Formula	Symmetry	Functional	Result
rhombohedral K$_2$MoO$_6$Te	R3m	DFT-HSE06	calculated E$_g$ (direct) 4.08 eV; calculated band gap with SOC 3.45 eV
orthorhombic O$_4$ScW	Cmmm	r²SCAN+U	net magnetic moment μ 0.0 μB/atom